Simulation summary

ZrS2 (No. 166), p-type carriers; HSE06 + SOC; Seebeck coefficient at 900 K (doping 1e+18 per cm³) 705 μV/K; Seebeck coefficient at 900 K (doping 1e+19 per cm³) 507 μV/K; Seebeck coefficient at 900 K (doping 1e+20 per cm³) 310 μV/K; Seebeck coefficient at 900 K (doping 1e+21 per cm³) 133 μV/K
AgRhSe2 (No. 166), p-type carriers; HSE06 + SOC; Seebeck coefficient at 300 K (doping 1e+18 per cm³) 496 μV/K; Seebeck coefficient at 300 K (doping 1e+19 per cm³) 301 μV/K; Seebeck coefficient at 300 K (doping 1e+20 per cm³) 132 μV/K; Seebeck coefficient at 300 K (doping 1e+21 per cm³) 47 μV/K
Na2BaMn(PO4)2 (No. 164); r²SCAN+U; theoretical least direct gap 4.49 eV
Ca2HfS4 (No. 65); r²SCAN; rms displacement along one axis at 298 K (Ca) 0.097 Å; rms displacement along one axis at 298 K (Hf) 0.088 Å; rms displacement along one axis at 298 K (S) 0.089 Å
Zn3Al2S6 (No. 146); r²SCAN; elastic constant (C11) 90.1 GPa; elastic constant (C12) 34.2 GPa; elastic constant (C13) 28.8 GPa; elastic constant (C33) 124 GPa; elastic constant (C44) 27.3 GPa; elastic constant (C14) 0.0 GPa
InMoSbO6 (No. 102); r²SCAN; rms displacement at 298 K (O, c) 0.067 Å; rms displacement at 298 K (O, perpendicular to c) 0.081 Å
MgInAlF6 (No. 149), at 300 K; r²SCAN; median speed (heat carriers along the best direction) 1.8 km/s; median lifetime (heat carriers along the best direction) 1.1 ps
BaBAsO5 (P3121); r²SCAN; highest mode slope 5.7 cm-1/GPa; highest mode Gruneisen parameter 0.42; least Gruneisen parameter of modes from 50 cm-1 -5.7; bulk modulus 83 GPa
Ag5(BF4)F4 (I-4); r²SCAN; strongest infrared line 1046 cm-1; strongest infrared line's intensity 1385 km/mol; total infrared intensity 3712 km/mol; highest polar longitudinal frequency 1073 cm-1
K6Na3AlSb4 (P63/mmc), at 300 K; r²SCAN+rVV10; lattice thermal conductivity within one 100 nm grain (a) 0.61 W/(m K); lattice thermal conductivity within one 100 nm grain (b) 0.61 W/(m K); lattice thermal conductivity within one 100 nm grain (c) 0.65 W/(m K)
YBi2O4Cl (No. 123), at 300 K; r²SCAN; lattice thermal conductivity 7.5 W/(m K); isotopically pure lattice thermal conductivity 7.5 W/(m K); lattice thermal conductivity in 100 nm grains 5.5 W/(m K); lattice thermal diffusivity 3.5 mm²/s; isochoric heat capacity 2.11 MJ/(m³ K); heat capacity weighted anharmonic linewidth percent of frequency 2.7
CaMoO4 (I41/amd); r²SCAN; highest mode slope 6.3 cm-1/GPa; highest mode Gruneisen parameter 0.53; least Gruneisen parameter of modes from 50 cm-1 -10.7; bulk modulus 80 GPa; vs experiment: CaMoO4 (I41/a): bulk modulus = 80 GPa
InGeSe3 (P-31m); r²SCAN+rVV10 and r²SCAN; strongest Raman line 154 cm-1; strongest Raman line percent of area 51; strongest Raman line efficiency 6200 ×10⁻⁹ per cm per sr; total Raman efficiency 12000 ×10⁻⁹ per cm per sr; mean electronic permittivity 8.20
Sc2Mo3Si4 (No. 62); r²SCAN + SOC (remark: The undoped crystal's own electrons and holes change the coefficient by 10 μV/K or more up to 10²¹ per cm³ at 300 K, up to 10²¹ at 600 K and up to 10²¹ at 900 K, and the second set's often at heavier doping and lower temperature too. Those values, of which some even have their sign reversed, hang on the overlap, and on giving electrons and holes the same relaxation time. HSE06 gives these bands no gap); undoped Seebeck coefficient (300 K) 10 μV/K; undoped Seebeck coefficient (600 K) -4 μV/K; undoped Seebeck coefficient (900 K) -14 μV/K
CaCuRhF6 (No. 102); r²SCAN (remark: signs depend on the cell's orientation); piezoelectric strain coefficient (d15) 17.2 pC/N; piezoelectric strain coefficient (d31) 1.9 pC/N; piezoelectric strain coefficient (d33) -4.2 pC/N
AgInP2Se6 (No. 163), free carriers (electrons); HSE06 + SOC; Seebeck coefficient at 900 K (doping 1e+18 per cm³) -448 μV/K; Seebeck coefficient at 900 K (doping 1e+19 per cm³) -256 μV/K; Seebeck coefficient at 900 K (doping 1e+20 per cm³) -108 μV/K